Calculated properties

orthorhombic BaVSi₂O₇ (Cmcm) by r²SCAN → maximum site-projected spin moment 1.060 μB